First-principles data

## clean (100)-oriented MgO surface, surface Mg atom (bonded to 4 O, and to O of the adsorbate; level with the adsorbate-free surface's top heavy atom; one of 3 alike) beside intact adsorbed Mo(CO)6, adsorbed at an areal density of 0.71/nm²
r²SCAN+rVV10 results
remark: a bond of the surface opens
distance from Mg to its nearest bonded O neighbour: 2.00 Å
maximum bond distance r_max(Mg–O): 2.08 Å
d(Mg–O_ads): 2.26 Å